When an O vacancy near the interface of ZrO$_{2}$ on SiO$_{2}$ on Si(001) (2.7 Å into the amorphous SiO2 from interface 3, the second interface of SiO2 with ZrO2, at a site bonded to 1 Si + 1 Zr) is calculated with TASK (remark: one site in one model; includes a wider rearrangement of the stack; the same calculation in HSE06 missed its lab check), the defect level (+2/+1) above E$_{V}$ of silicon is 0.11 eV.